DFT results

[Zr(CHO$_2$)(OH)$_3$(H$_2$O)$_2$] (solvent: water), distorted octahedral, singlet, ligand bound by 1 carboxyl O; ligand, in any protonation state: formate / B3LYP-D4/C-PCM with no outer waters / Zr–O(carboxyl) distance 2.191 Å / shortest bond distance r(Zr–OH) 1.985 Å / longest Zr–O(hydroxide) bond length 2.003 Å / shortest Zr–O(aqua) bond length 2.312 Å / largest Zr–O$_w$ bond distance 2.356 Å